First-principles data

1. conversion of [SiF$_3$(SiH$_2$BH$_3$)]⁻ and CH$_3$C(O)OOH to [SiF$_3$(OSiH$_2$BH$_3$)]⁻ and CH$_3$COOH in water, non-ionized species at 1 mol·L⁻¹ in pure water, solvent not modeled explicitly: LC-ωPBE-D3(BJ)/SMD//B3LYP-D4 (remark: checked against only a few measurements) Gibbs free energy of reaction at 25 °C -520.0 kJ/mol
2. amorphous multicomponent oxide with In, Ga and Zn cations in a mole ratio of 3:1:1, O atom (bonded to 2 In and 2 Zn; 2.81 Å from the defect) at an O vacancy (charge 0; the missing O was bonded to 2 In and 2 Zn; nearest metals Zn at 1.4 Å, Zn at 1.5 Å, In at 2.4 Å, In at 2.6 Å and Zn at 3.6 Å): r2SCAN meta-GGA (remark: not checked against measurements; a learned potential made the glass; with the core hole its sign may differ) initial-state oxygen 1s core-electron binding energy minus its mean value in the film without defects 0.42 eV, ΔE$_B$(O 1s, initial state) with respect to the same site in the defect-free cell -0.03 eV
3. Si$_2$CN$_4$ (Aea2, orthorhombic), substitutional rhenium impurity at the carbon site: HSE06 hybrid DFT minimum Re–N interatomic distance in charge state +3 1.68 angstrom, Re off-site displacement, q = +3 2.07 angstrom, minimum Re–N interatomic distance in charge state +2 1.70 angstrom, Re off-site displacement, q = +2 1.06 angstrom, minimum Re–N interatomic distance in charge state +1 1.71 angstrom, Re off-site displacement, q = +1 1.11 angstrom
4. α-quartz SiO$_2$ (P3$_2$21, trigonal), substitutional magnesium impurity at the silicon site adjacent to lithium at an interstitial site, charge 0, spin 1/2, about C1 symmetry, nucleus: Si with 4 O at 1.60 to 1.63 Å, 3.32 Å from the atom with the most spin: HSE06 hybrid DFT (remark: the isotropic part lacks core polarization) ²⁹Si isotropic hf coupling (A$_{xx}$ + A$_{yy}$ + A$_{zz}$)/3 1.17 MHz, ²⁹Si anisotropic HFCC A$_{aniso}$ (A∥ = A$_{iso}$ + 2A_aniso) -0.44 MHz
5. a Ge dangling bond (backed by three O) with added Br near the interface of GeO2 on Ge(001), 3.6 Å into the amorphous GeO2 from interface 2: HSE06 hybrid DFT (remark: one site in one model; a nearby site is lower; a lower state of another sort isn't counted; the site was built around H, so may be tight; a lower structure may be missing; not checked against measurements) E$_{bind}$ of Br (isolated-atom reference, positive = stable against loss of the atom), same charge 0 with and without the atom 2.59 eV, binding energy referenced to a single Br atom in vacuum (Fermi level midway between the Ge VBM and CBM, positive for exothermic binding) 2.59 eV
6. carbon interstitial in an asymmetric Σ27 CSL boundary of fcc iridium, misorientation angle 35.4°, boundary planes (1 $\bar{4}$ 1)/($\bar{1}$1 $\bar{4}$ 5), site no. 134 of 148 in order of increasing energy from a machine-learning potential, 1.06 solutes per nm²: r²SCAN + Landauer transport (remark: this method missed its lab check on pure metals' clean boundaries) added area-specific resistance vs. the undoped boundary 0.008 fΩ m², Sharvin-corrected specific resistance 0.630 fΩ m², 1 − T̄ for electrons incident from the (1 $\bar{4}$ 1) grain (T̄ = mean transmission probability) 56.6 %, 1 − T̄ for electrons incident from the ($\bar{1}$1 $\bar{4}$ 5) grain (T̄ = mean transmission probability) 55.7 %, area-normalised Landauer conductance, G/A 0.8918 ×10¹⁵ S/m²
7. Si (Fd$\bar{3}$m, cubic), Rh on Si's site at the perfect 60° dislocation, Burgers vector 1/2⟨110⟩, line along ⟨110⟩, glide plane (111), core structure: glide set, with a 5/7 ring and its core atoms paired along the line, one defect per 15.4 Å of line: r2SCAN meta-GGA nearest-neighbor distance of Rh at the dislocation core, charge state -1 2.27 angstrom, net atomic charge of Rh at the dislocation core from Löwdin population analysis, charge state -1 0.13 e, separation between the most favourable binding site and the centre of the dislocation core in charge state -1 2.5 angstrom, Voronoi excess volume, before segregation, of its most favourable core site at charge -1 -0.3 %
8. SiO$_2$/Si$_3$N$_4$ stack, O atom (bonded to 1 Si at 1.62 Å and 1 As at 1.90 Å with an angle of 119°; bonded to the added As; 0.8 Å into the amorphous Si3N4 from the interface) at a Si dangling bond (backed by two N and one O) with As in place of the Si (charge -2; at the interface) in a stack: HSE06 ΔSCF (remark: atoms' shifts narrowly missed their lab check; one small model of the interface; includes this model's interface dipole) O 1s BE shift (reference: mean peak position inside the amorphous SiO$_2$, defect absent) -3.24 eV